Calculated properties

* an isolated pair of neutral Br and Ba atoms, lowest electronic state found, head-on collision, by centre-of-mass energy: scalar-relativistic MP2 (remark: not checked against measurements) distance of closest approach r0 at E = 3000 eV 0.4858 Å
* single gas-phase pair of neutral C and Al atoms, lowest electronic state found, head-on collision, by centre-of-mass energy: scalar-relativistic ωB97M-V (remark: not checked against measurements) distance of closest approach r0 at E = 1 eV 1.423 Å, distance of closest approach r0 at E = 3 eV 1.346 Å, distance of closest approach r0 at E = 10 eV 1.180 Å, distance of closest approach r0 at E = 30 eV 0.939 Å, distance of closest approach r0 at E = 100 eV 0.657 Å, distance of closest approach r0 at E = 300 eV 0.4579 Å
* single gas-phase pair of neutral Li and S atoms, lowest electronic state found, head-on collision, by centre-of-mass energy: scalar-relativistic MP2 (remark: not checked against measurements) distance of closest approach r0 at E = 3000 eV 0.1157 Å
* an isolated pair of neutral K and Mn atoms, lowest electronic state found, head-on collision, by centre-of-mass energy: scalar-relativistic MP2 (remark: not checked against measurements) distance of closest approach r0 at E = 1 eV 2.603 Å, distance of closest approach r0 at E = 10 eV 1.515 Å, distance of closest approach r0 at E = 30 eV 1.207 Å, distance of closest approach r0 at E = 100 eV 0.915 Å, distance of closest approach r0 at E = 300 eV 0.696 Å, distance of closest approach r0 at E = 1000 eV 0.4871 Å
* single gas-phase pair of neutral Al and Cd atoms, lowest electronic state found, head-on collision, by centre-of-mass energy: scalar-relativistic MP2 (remark: not checked against measurements) distance of closest approach r0 at E = 1000 eV 0.528 Å, distance of closest approach r0 at E = 3000 eV 0.3575 Å
* Cu + Cu system (two neutral atoms in free space), lowest electronic state found, head-on collision, by centre-of-mass energy: scalar-relativistic PBE0 (remark: not checked against measurements) distance of closest approach r0 at E = 1000 eV 0.537 Å, distance of closest approach r0 at E = 3000 eV 0.3831 Å
* single gas-phase pair of neutral S and Te atoms, lowest electronic state found, head-on collision, by centre-of-mass energy: scalar-relativistic r²SCAN (remark: not checked against measurements; the basis may hold a barely bound electron too tightly) distance of closest approach r0 at E = 3000 eV 0.3897 Å
* single gas-phase pair of neutral Sn and Pb atoms, lowest electronic state found, head-on collision, by centre-of-mass energy: scalar-relativistic LDA (remark: not checked against measurements) distance of closest approach r0 at E = 300 eV 1.034 Å, distance of closest approach r0 at E = 1000 eV 0.776 Å, distance of closest approach r0 at E = 3000 eV 0.570 Å
* single gas-phase pair of neutral O and Os atoms, lowest electronic state found, head-on collision, by centre-of-mass energy: scalar-relativistic MP2 (remark: not checked against measurements; lacks spin-orbit coupling, which matters here) distance of closest approach r0 at E = 1 eV 1.280 Å, distance of closest approach r0 at E = 3 eV 1.250 Å, distance of closest approach r0 at E = 10 eV 1.173 Å, distance of closest approach r0 at E = 30 eV 1.048 Å, distance of closest approach r0 at E = 100 eV 0.861 Å
* single gas-phase pair of neutral He and Au atoms, lowest electronic state found, head-on collision, by centre-of-mass energy: scalar-relativistic MP2 (remark: not checked against measurements) distance of closest approach r0 at E = 1 eV 1.759 Å, distance of closest approach r0 at E = 3 eV 1.414 Å, distance of closest approach r0 at E = 10 eV 1.138 Å, distance of closest approach r0 at E = 30 eV 0.910 Å, distance of closest approach r0 at E = 100 eV 0.670 Å, distance of closest approach r0 at E = 300 eV 0.4794 Å
* single gas-phase pair of neutral H and Nb atoms, lowest electronic state found, head-on collision, by centre-of-mass energy: scalar-relativistic Hartree-Fock (remark: not checked against measurements) distance of closest approach r0 at E = 1000 eV 0.183 Å, distance of closest approach r0 at E = 3000 eV 0.0973 Å
* single gas-phase pair of neutral N and Cu atoms, lowest electronic state found, head-on collision, by centre-of-mass energy: scalar-relativistic Hartree-Fock (remark: not checked against measurements) distance of closest approach r0 at E = 3 eV 1.464 Å, distance of closest approach r0 at E = 10 eV 1.219 Å, distance of closest approach r0 at E = 30 eV 0.977 Å, distance of closest approach r0 at E = 100 eV 0.730 Å, distance of closest approach r0 at E = 300 eV 0.543 Å, distance of closest approach r0 at E = 1000 eV 0.3702 Å